Computed values

| Formula | Case | Theory | Result |
|---|---|---|---|
| first intermediate in the aqueous cleavage of the Ge-O bond of Ge(GeH3)3-OH (a cluster model of germanium) by HF2⁻ | 3 further explicit waters, etchant at 1 mol/L, associative path; at this point: adduct | B3LYP-D4/C-PCM | length of the Ge–O bond to the leaving group 1.970 Å; length of the new Ge-F bond 2.372 Å |
| first intermediate in the aqueous cleavage of the Ge-O bond of Ge(OH)3-OSiH3 (a cluster model of SiGe's oxide) by H3PO4 | 4 further explicit waters, etchant at 1 mol/L, associative path; at this point: adduct | B3LYP-D4/C-PCM | length of the Ge–O bond to the leaving group 1.844 Å |
| the first intermediate in the aqueous cleavage of the Ge-O bond of GeF3-OSi(OH)3 (a cluster model of a silicate of Ge) by F⁻ | 3 further explicit waters, etchant at 1 mol/L, associative path; at this point: adduct | B3LYP-D4/C-PCM | length of the Ge–O bond to the leaving group 1.766 Å |
| the fifth transition state in the aqueous cleavage of the Ge-O bond of GeF3-OSi(OH)3 (a cluster model of a silicate of Ge) by water | 3 further explicit waters, in pure water, associative path; at this point: Ge-O breaks and H transfer | B3LYP-D4/C-PCM | length of the Ge–O bond to the leaving group 2.761 Å; magnitude of the imaginary vibrational frequency 37 cm^-1 |
| second intermediate (Int2) for HF2⁻ attack on Ge(OH)3-OGe(OH)3 (a cluster representing GeO2) leading to Ge–O bond rupture in water | 1 further explicit water, etchant at 1 mol/L, associative path; at this point: adduct | B3LYP-D4/C-PCM | length of the Ge–O bond to the leaving group 2.047 Å; length of the new Ge-F bond 1.827 Å; angle between the newly bound group and the leaving group at the reaction center 179 degrees |
| first transition state in the aqueous cleavage of the Ge-O bond of Ge(OH)3-OSiH3 (a cluster model of SiGe's oxide) by OH⁻ | no further explicit waters, etchant at 1 mol/L, associative path; at this point: Ge-O forms and H transfer | B3LYP-D4/C-PCM | length of the Ge–O bond to the leaving group 1.774 Å; magnitude of the imaginary vibrational frequency 126 cm^-1; forming Ge–O bond distance 2.715 Å; angle of the bond being formed to the leaving-group bond 166 degrees |